First-principles data

Task: estimate the r2SCAN result for interstitial Mo in amorphous Al2SiO5 (q = +1, average of the lowest-energy sites of the cells) (remark: a learned potential made the glass).
Answer: Bader charge of Mo 0.83 e and net spin moment 3 μB

Q: What does r²SCAN on r²SCAN+rVV10 geometries give for a Mo atom (in Cl4Mo; bonded to 4 Cl, and to 3 Ti of the surface) of the adsorbed product of the step MoCl5 → MoCl4* + Cl* on bare Ti(0001) surface (coverage 0.84 × 10¹⁴ cm⁻²) (remark: the product may have lower forms)?
A: The Bader charge of Mo (ground state) is 0.22 e, the Bader charge of Mo (with the core hole, counting its charge) is 0.04 e and the adsorbate's gain of Bader electrons with the core hole (which overstates the charge transfer) is 1.07.

Task: estimate the r²SCAN on r²SCAN+rVV10 geometries result for a surface Mo atom (bonded to 2 O and 10 Mo, and to O of the adsorbate; 1.1 Å below the adsorbate-free surface's top heavy atom) beside intact adsorbed MoOCl4 on O(2×1)/Mo(110) with threefold-hollow adsorption at θ_O = 0.5 (coverage 0.89 × 10¹⁴ cm⁻²) (remark: partly dissociated, with a bond stretched by over 18%; at best metastable, as a reacted form is lower).
Answer: Bader charge of Mo (ground state) 0.85 e and Bader charge of Mo (with the core hole, counting its charge) 0.39 e

Q: What does r²SCAN on r²SCAN+rVV10 geometries give for a Mo atom (bonded to 6 F, and to O of the surface) of intact adsorbed MoF6 on pristine (010) facet of β-phase Ga2O3 (coverage 0.73 × 10¹⁴ cm⁻²) (remark: the surface is metastable, as it has a lower form; partly dissociated, with a bond stretched by over 18%; at best metastable, as a reacted form is lower; a bond of the surface opens)?
A: The Bader charge of Mo (ground state) is 3.04 e.